Calculated properties

compound  case  theory  remark  result
H-covered GaN(0001)  neutral Si atom on Ga's site, H on three top atoms in four, 1.05 nm² cell  rev-vdW-DF2//r2SCAN+rVV10  r2SCAN+rVV10 missed its lab check; the polar slab has an unscreened field; the reference has a trapped carrier, so it depends on that one's depth  segregation energy from the fifth atomic layer to the top atomic layer (a covered site) (negative if favourable) -0.43 eV; segregation energy from the fifth atomic layer to the top atomic layer (a threefold site) (negative if favourable) -0.03 eV; energy of segregation to atomic layer 3 from atomic layer 5 (negative values favor segregation) -0.45 eV
t-zirconium dioxide  Ar at an interstitial site  DD-RSH-CAM  a lower state may be missing; the carriers may be the host's own; this method missed its lab check on levels  zero-phonon line for hole capture in charge state -1 6.03 eV; reorganization energy for hole capture by the q = -1 defect 0.46 eV; average vibrational quantum for hole capture by a center of charge -1 78 meV; S (Huang–Rhys, lower bound) for h⁺ capture at q = -1 5.9; classical barrier height Eb for nonradiative h⁺ capture at q = -1 16.83 eV; peak emission energy Eem for hole capture at charge -1 (if radiative) 5.57 eV